DFT results

* α-cristobalite SiO2(101) surface with 4.9 single silanol groups per nm², band of the O-H stretch of OH bonded to Hf (the highest in wavenumber of 3 such; one mode per cell) at the reacting site before the step Hf-O-H* + Zr(NMe2)4 → Hf-O-Zr(NMe2)3* + HNMe2 (earlier: HfCl4 binds at O-H and loses Cl as HCl, then H2O replaces the grafted group's Cl with OH, releasing HCl (three times)), 1.6 nm² cell: DFT (PBEsol) ⟨d⟩ of the stretching bonds 0.964 Å